Compound	Symmetry	Case	Functional	Remark	Result
body-centered cubic Nb	-	Nb-vacancy-assisted migration of Nb-site Cr, path: the lowest for long-range travel	DFT-r2SCAN	an unconfirmed saddle; the same calculation in PBEsol missed its lab check	minimum eigenvalue of ΔP<sub>ij</sub> = P<sub>ij</sub>(saddle) − ⟨P<sub>ij</sub>(ground state)⟩, averaged over orientations, P being the elastic dipole tensor (positive for expansion) -3.1 eV; middle principal value of the elastic dipole difference between the transition state and the orientational average of the ground state, positive for expansion 6.2 eV; highest principal value of the activation elastic dipole tensor (saddle point minus orientation-averaged ground state, positive for expansion) 6.2 eV
pre-reaction minimum on the gas-phase Zr(N(CH<sub>3</sub>)<sub>2</sub>)4 + H → Zr(CH<sub>3</sub>NCH<sub>2</sub>)(N(CH<sub>3</sub>)<sub>2</sub>)3 + H<sub>2</sub> abstraction pathway	-	2S+1 = 2	ωB97M-V//ωB97X-D3(BJ)	not checked against measurements	relative enthalpy ΔH at 298 K (isolated reactants taken as zero) -38.0 kJ/mol
baddeleyite (ZrO<sub>2</sub>)	-	point defect Pt<sub>Zr</sub>, N↑ − N↓ equivalent to 1 μB at q = -3 and 0 μB at q = -4, higher-lying local minimum at q = -3	DD-r2SCAN	it has rearranged away from the named sites; one charge is never the lowest (negative U); the host also self-traps holes; such values missed their lab check	PL FWHM (0 K, hole capture, initial charge -4) 0.43 eV
hexagonal La2O3	P-3m1	Zr on La's site next to a vacancy of La, in its lowest form at each charge	DD-r2SCAN	not checked against measurements	algebraically smallest eigenvalue of P<sub>ij</sub>, the elastic dipole tensor, in the -2 charge state with E<sub>F</sub> at the valence-band edge (positive if the crystal expands) -1.9 eV; second-largest principal value of the elastic dipole tensor P<sub>ij</sub> at q = -2 with the Fermi level at the valence band edge (positive sign for expansion) 2.0 eV; maximum eigenvalue of the elastic dipole tensor P<sub>ij</sub> for q = -2 and E<sub>F</sub> = E<sub>VBM</sub> (positive = expansive) 4.2 eV
MeOH adsorbed on hydroxylated α-Al2O3(0001), with 5.1 terminal OH and 5.1 bridging OH per nm²	-	not dissociated, surface concentration 0.73E14 cm-2	rev-vdW-DF2//r2SCAN+rVV10	not checked against measurements; a bond of the surface opens	adsorbate binding energy E<sub>b</sub> (more negative = stronger binding) -0.98 eV
the reaction AlH2(dmap)* → AlH2* + dmap* on Al/Cu-terminated θ-CuAl2(101)	-	dmap: 1-dimethylamino-2-propoxide	rev-vdW-DF2	this method missed its lab check; the barrier may be far too high, as the path may not begin at the reactant's lowest pose; DFT didn't follow the whole path	transition-state energy referenced to the vapour-phase reactant -0.76 eV
O vacancy near the amorphous HfO<sub>2</sub>/amorphous In<sub>2</sub>O<sub>3</sub> interface	-	0.6 Å from interface 1 in a-In<sub>2</sub>O<sub>3</sub>, coordinated by 1 Hf and 2 In, E<sub>F</sub> at the a-In<sub>2</sub>O<sub>3</sub> VBM, chemical potential referenced to O<sub>2</sub> molecules	HISS	one site in one model; a lower state of another sort isn't counted; a lower structure may be missing; not checked against measurements	defect formation energy in charge state +2 -2.56 eV
gas-phase ligand exchange between V(N(CH<sub>3</sub>)<sub>2</sub>)4 and SiH<sub>2</sub>Cl<sub>2</sub> giving V(N(CH<sub>3</sub>)<sub>2</sub>)3Cl and SiH<sub>2</sub>ClN(CH<sub>3</sub>)<sub>2</sub>	-	-	transition-state theory with Eckart tunneling on PW6B95-D3(BJ)//ωB97X-D3(BJ)	not checked against measurements; part of the path wasn't followed, so the barrier may be higher	base-10 logarithm of the limiting high-pressure rate constant k<sub>∞</sub> in cm³ molecule⁻¹ s⁻¹ at 100 °C -18.9; base-10 logarithm of the limiting high-pressure rate constant k<sub>∞</sub> in cm³ molecule⁻¹ s⁻¹ at 200 °C -18.3; base-10 logarithm of the limiting high-pressure rate constant k<sub>∞</sub> in cm³ molecule⁻¹ s⁻¹ at 300 °C -17.9; base-10 logarithm of the limiting high-pressure rate constant k<sub>∞</sub> in cm³ molecule⁻¹ s⁻¹ at 400 °C -17.5
diamond-cubic Ge	-	As<sub>Ge</sub>-Vac<sub>Ge</sub> complex, at the measured lattice, charge -2, spin 1/2, about Cs symmetry, nucleus: Ge with 4 Ge at 2.46 to 2.53 Å, 2.53 Å from the atom with the most spin, mean of 2 alike	DFT-HSE06	probably depends on the cell's size; sensitive to the k-mesh; the isotropic part lacks core polarization	⁷³Ge hyperfine principal value A<sub>1</sub> (ordered by increasing magnitude) -22.6 MHz; ⁷³Ge principal hyperfine coupling constant of intermediate magnitude -23.4 MHz; principal component of A(⁷³Ge) with the largest absolute value -33.5 MHz
SiC	F-43m, no. 216	Sn_Si at the Si core of the Lomer edge dislocation, Burgers vector 1/2⟨110⟩, line along ⟨110⟩, glide plane (001), core structure: 5/7 ring, one defect per 12.3 Å of line	HSE06 on r2SCAN geometries	the same calculation in r2SCAN missed its lab check in Si; the crystal between the cell's cores is strongly sheared	dislocation binding energy for a Fermi level 0.34 eV above the valence band maximum, positive if attractive 1.43 eV; dislocation binding energy for a Fermi level 2.18 eV above the valence band maximum, positive if attractive 1.43 eV
Mo impurity in a Σ3 [1-10](112) symmetric tilt boundary of FCC Rh	-	on Rh sites, solute coverage 2.83 atoms/nm²	DFT-r2SCAN	the solute's site lies off the boundary plane	smallest distance between an molybdenum atom and any rhodium atom 2.57 Å; net atomic charge of the Mo solute from Bader analysis 1.07 e; expansion normal to the boundary relative to the clean boundary 0.02 Å
ordered Hf<sub>0.5</sub>Zr<sub>0.5</sub>O<sub>2</sub>	Pc, no. 7	C<sub>O</sub>-Ta<sub>Hf</sub> complex, polar orthorhombic phase, Hf and Zr in alternate (001) planes, charge -3, on the O site with 2 Hf at 2.13 to 2.25 Å and 2 Zr at 2.13 to 2.26 Å, atom: Ta with 1 C at 1.98 Å and 5 O at 2.11 to 2.27 Å, part of the defect	PBEsol ΔSCF on r2SCAN geometries	such values missed their lab check, which had only other elements; the frozen core may make Ta's shifts 10 to 20% too large	Ta 4f BE shift referenced to the tantalum-on-hafnium defect with charge +1 -3.30 eV
Pca2₁ HfO<sub>2</sub> with Y on 3.12% and V on 3.12% of the cation sites	-	no applied stress, random alloy modelled by one Hf<sub>30</sub>YVO<sub>64</sub> SQS, single-domain, axis convention: 1 the longest axis, 3 parallel to P on the fluorite-referenced branch	DFT-PBEsol	not checked against measurements	stiffness matrix element C11 321 GPa; stiffness matrix element C22 373 GPa; stiffness matrix element C33 371 GPa; stiffness matrix element C23 121 GPa; stiffness matrix element C13 97 GPa; stiffness matrix element C12 121 GPa
tetragonal ZrO<sub>2</sub> (P42/nmc) doped with carbon on 3.12% of the anion sites, charge-balanced by oxygen vacancies on 3.12% of the O sites	-	unstrained Zr<sub>32</sub>C<sub>2</sub>O<sub>60</sub> supercell	DFT-r2SCAN	the same calculation in r2SCAN+rVV10 missed its lab check	average clamped static dielectric constant 45.7; minimum principal static dielectric constant (clamped, constant strain) 21.1; intermediate principal value of the clamped static dielectric tensor 54.6; largest principal static relative permittivity ε^S 61.5
RuTi	Pm-3m, no. 221	vacancy-assisted Au migration, Ru-site substitutional–vacancy pair, vacancy also on the Ru site	optB86b-vdW on r2SCAN geometries	the same calculation in r2SCAN missed its lab check; an upper bound	Q at fixed vacancy concentration 3.67 eV
amorphous In-Ga mixed oxide with a molar In-to-Ga ratio of 1:2	-	O atom (bonded to 1 In and 2 Ga at 1.90 to 2.09 Å), non-defective cell, melt-quench realization 4	DFT-r2SCAN	such values missed their lab check; a learned potential made the glass	¹⁷O quadrupolar coupling constant C_Q 5.17 MHz; asymmetry parameter of the nuclear quadrupole interaction 0.41
monoclinic HfO2	P21/c	In on Hf's site next to Nb on Hf's site, net spin 0 μB at charge 0 and 1 μB at charge -1	DD-r2SCAN	-	(0/-1) level relative to the valence band maximum 4.37 eV; (0/-1) level's depth below the conduction band minimum 2.21 eV
Si4O5N2 on Si(001)	-	Si atom (bonded to 4 Si at 2.31 to 2.35 Å; 2.8 Å from the defect's centre; 5.1 Å into the Si from the interface) at interstitial H (charge +1; 5.4 Å into the Si from the interface) in a stack	HSE06 ΔSCF	atoms' shifts narrowly missed their lab check; one small model of the interface; the frozen core made Si's shifts 12% too large in test molecules	BE(Si 2p) − mean BE(Si 2p inside defect-free Si) 0.29 eV
Si occupying one C site near the interface between (1-100)-oriented 4H-SiC and its SiO<sub>2</sub> overlayer	-	in 4H-SiC, d = 5.6 Å from interface 2, site CN = 4 (Si)	DFT-HSE06	one site in one model; this method missed its lab check	Fermi level above the 4H-SiC VBM at which charge states +1 and 0 have equal formation energy 0.34 eV; E<sub>C</sub> − ε(+1/0) of 4H-SiC 2.79 eV; (+1/0) charge transition level above the a-SiO<sub>2</sub> VBM 2.83 eV; trap depth below the conduction band of amorphous SiO<sub>2</sub>, +1/0 transition 4.64 eV
*CHOH → *HCO + *H on Mo<sub>5</sub>Si<sub>3</sub>(110) (Si-terminated)	-	-	RPBE//rev-vdW-DF2	not checked against measurements	surface reaction energy ΔE, each adsorbate in its own cell -0.66 eV
gaseous InH(NEt2)	-	name: (diethylamido)hydridoindium	G0W0@ωB97X-D3(BJ)//ωB97X-D3(BJ)	not checked against measurements	binding energy of occupied level 7, counted from the highest, with levels of like energy grouped 12.4 eV; binding energy of occupied level 8, counted from the highest, with levels of like energy grouped 12.9 eV; binding energy of occupied level 9, counted from the highest, with levels of like energy grouped 13.4 eV; binding energy of occupied level 10, counted from the highest, with levels of like energy grouped 13.8 eV; binding energy of occupied level 11, counted from the highest, with levels of like energy grouped 14.2 eV; binding energy of occupied level 12, counted from the highest, with levels of like energy grouped 15.5 eV
amorphous In-Zn mixed oxide with a molar In-to-Zn ratio of 5:1	-	O atom (bonded to 3 In; 3.28 Å from the defect) at interstitial H (charge -1; as H on metal; nearest metals In at 1.9 Å, In at 2.0 Å, Zn at 2.7 Å, In at 3.2 Å and In at 3.4 Å)	DFT-r2SCAN	not checked against measurements; a learned potential made the glass; usually not the lowest form at this charge; without the cell's charged background, about 0.2 eV higher per unit of positive charge; with the core hole its sign may differ	initial-state O 1s core-level shift (CLS) from the mean O binding energy in the defect-free film -0.09 eV; initial-state O 1s core-level binding energy shift relative to the same atom in the defect-free structure 0.12 eV
W at the Σ27(115)[1-10] STGB in fcc Cu	-	Cu-site substitution at the loosest site, GB area per solute 1.00 nm²	DFT-r2SCAN	this method missed its lab check	segregation energy ΔE<sub>seg</sub> from a bulk Cu substitutional site (negative if bound) -0.42 eV
MgO(111) covered with bridging OH at 13.1 per square nanometre	-	band of the antisymmetric C-H stretch of CH3 bonded to N (3 modes per cell) at the reacting site after the step O-H* + Hf(NMe2)4 → O-Hf(NMe2)3* + HNMe2, in-plane cell area of 0.9 nm²	rev-vdW-DF2	not checked against measurements; the product may have lower forms	IR intensity per cell with the field normal to the surface 4.2 km/mol
a bilayer of HfSSe (S-Hf-Se from the bottom) on HfSSe (Se-Hf-S from the bottom) in AcB CaB stacking	-	sites lettered from the bottom, anions in capitals	r2SCAN+rVV10	not checked against measurements	calculated band-gap energy 1.09 eV
a-InGaZnO<sub>4</sub> (cooling rate 3 K/ps)	-	O atom (bonded to 2 In and 2 Zn; 2.75 Å from the defect) at an O vacancy with one H 2.2 Å away (charge -1; as H on metal; the missing O was bonded to 1 In, 1 Ga and 2 Zn; the metals nearest to the vacant site are Ga at 1.7 Å, Zn at 1.8 Å, Zn at 2.3 Å, In at 2.4 Å and Zn at 2.9 Å)	HSE06 on r2SCAN geometries	such values missed their lab check; a learned potential made the glass; metals trap two of the electrons, and in HSE06 such forms are almost never as stable as charge +1; the sign means little, as η is near 1	¹⁷O quadrupolar coupling constant C_Q -2.00 MHz
the aqueous cleavage of the Si-Ge bond of SiH(GeH3)2-GeH3 (a cluster model of SiGe) by HF with H3O⁺	-	3 further explicit waters, etchant at 1 mol/L, its parts already together, direct path with no adduct	ωB97M-V/C-PCM//B3LYP-D4	this method missed its lab check	ΔG<sub>RC</sub> relative to isolated reactants (T = 25 °C) 50.6 kJ/mol; ΔG(TS) vs. isolated reactants at 25 °C (Si–F formation, Si–Ge scission, 3 H transfers) 167.8 kJ/mol; product-complex free energy at 25 °C, referenced to the free reactants -15.6 kJ/mol
gas-phase dissociative electron attachment e⁻ + AcOtBu → (CH3)3COC(O)CH2 + H⁻	-	parent molecule: tert-butyl acetate	CCSD(T)//ωB97X-D3(BJ)	not checked against measurements	E<sub>th</sub> (thermochemical, 0 K) 3.48 eV
surface reaction Si<sub>2</sub>H<sub>6</sub>(ads) + I(ads) → SiH<sub>3</sub>SiH<sub>2</sub>(ads) + HI(ads) on Si-terminated TiSi(210) (lattice parameters b < c < a)	-	-	harmonic transition-state theory on RPBE//rev-vdW-DF2	only an estimate, as no saddle converged	log10(k<sub>rev</sub>/s⁻¹) at 300 °C, per site at unit coverages 8.2
CH3CH(CH3)O adsorbed on Si/Ti-terminated Ti5Si3(0001)	-	-	rev-vdW-DF2	this method missed its lab check; the program warned about an electronic state	formation energy E<sub>f</sub> with respect to gaseous CH<sub>4</sub>, H<sub>2</sub>O and H<sub>2</sub> -0.72 eV
gaseous CF3	-	name: trifluoromethyl radical	G0W0@ωB97X-D3(BJ)//ωB97X-D3(BJ)	not checked against measurements	binding energy of occupied level 7, counted from the highest, with levels of like energy grouped 21.2 eV; binding energy of occupied level 8, counted from the highest, with levels of like energy grouped 23.8 eV; binding energy of occupied level 9, counted from the highest, with levels of like energy grouped 24.4 eV; binding energy of occupied level 10, counted from the highest, with levels of like energy grouped 39.4 eV
elementary step N<sub>2</sub>H<sub>4</sub>* → NH<sub>2</sub>NH* + H* on C<sub>6</sub>H<sub>6</sub>-covered Mo(110) with 1.1 preadsorbed C<sub>6</sub>H<sub>6</sub> per nm²	-	in-plane cell area 1.75 nm²	harmonic transition-state theory on RPBE//rev-vdW-DF2	any barrier to entering the layer is left out	log10 of the reactive sticking probability at 300 °C, assuming no blocking by the layer -2.9